Computed values

LaCoN3 in P21/c
functional: r2SCAN meta-GGA
shear modulus μ: 23 GPa
elastic modulus: 62 GPa

Ni$_{2}$GeO$_{4}$ in Fd$\bar{3}$m
functional: r2SCAN+U
shear modulus μ: 91 GPa
elastic modulus: 239 GPa

HgP$_{4}$ in P$\bar{3}$m1
functional: r2SCAN+D4
shear modulus μ: 20 GPa
elastic modulus: 50 GPa

ScTi$_{3}$N$_{4}$ in R$\bar{3}$m
functional: DFT (PBEsol)
shear modulus μ: 197 GPa
elastic modulus: 477 GPa

Ta$_{2}$W$_{5}$ in I4/mmm
functional: r2SCAN meta-GGA
shear modulus μ: 130 GPa
elastic modulus: 339 GPa

MgInF$_{5}$ in C2/c
functional: r2SCAN meta-GGA
shear modulus μ: 42 GPa
elastic modulus: 109 GPa

Tl$_{2}$BaTe$_{2}$ in P$\bar{3}$m1
functional: r2SCAN+rVV10
shear modulus μ: 8 GPa
elastic modulus: 22 GPa

NiPd$_{2}$Te$_{2}$ in Ibam
functional: r2SCAN+rVV10
shear modulus μ: 28 GPa
elastic modulus: 78 GPa